Crystal & Space group & Case & Functional & Result & observed \\
\hline
rock-salt TiN & Fm-3m & - & r2SCAN meta-GGA & heat of formation -1.95 eV per atom & formation enthalpy -338 kJ/mol (cubic, 298 K) \\
Zr$_{3}$AlN & Pm$\bar{3}$m, No. 221 & - & r2SCAN meta-GGA & heat of formation -0.96 eV per atom & - \\
Hf$_{3}$Ti$_{9}$Sn$_{6}$C$_{8}$ & Pm, No. 6 & - & r2SCAN meta-GGA & magnetic moment 0.00 Bohr magnetons per atom & - \\
SmRh2Si2 & I4/mmm & - & r2SCAN meta-GGA & average volume per atom 16.6 A^3/atom & - \\
KAu$_{5}$ & P6/mmm, No. 191 & - & r2SCAN meta-GGA & compression modulus 92 GPa & - \\
Ca4Bi2O & I4/mmm & elements: metals & r²SCAN+rVV10 & lowest formation energy of an A$_{B}$ + B$_{A}$ antisite defect pair 7.21 eV & - \\
HgAs$_{2}$O$_{6}$ & P$\bar{3}$1m, No. 162 & - & r²SCAN+rVV10 & calculated density 7.23 g cm⁻³; E$_{compound}$ − E$_{competing}$ phases -78 meV per atom; atomisation energy per atom 3.84 eV per atom & - \\
Lu3Ni25 & P3m1 & - & r2SCAN meta-GGA & compression modulus 175 GPa & - \\
Hf$_{3}$SnO$_{8}$ & P2, No. 3 & - & r²SCAN, of the electrons alone, at long wavelengths & optical birefringence 0.068; refr. index 2.078 & - \\
Fe$_{7}$O$_{9}$F$_{3}$ & R3, No. 146 & - & r²SCAN+U & calculated density 4.89 g cm⁻³; E$_{compound}$ − E$_{competing}$ phases 63 meV per atom & - \\
NiIrGa2 & P4/mmm & - & r2SCAN meta-GGA & magnetic moment 0.00 Bohr magnetons per atom & - \\
rutile stannic oxide & P4$_{2}$/mnm, No. 136 & - & r²SCAN+rVV10 & heat of formation -1.95 eV per atom & formation enthalpy -577.6 kJ/mol (tetragonal, 298.15 K) \\